First-principles data

## surface-bound TaF₄ on aluminum-terminated Al₃Ta(110)
rev-vdW-DF2 results
shortest Ta_ads–Ta_surf distance: 2.60 Å
shortest Ta–Al bond length between adsorbate and surface: 2.95 Å
shortest F–Al bond length between adsorbate and surface: 1.98 Å
Ta–F bond length in the adsorbate: 2.03 Å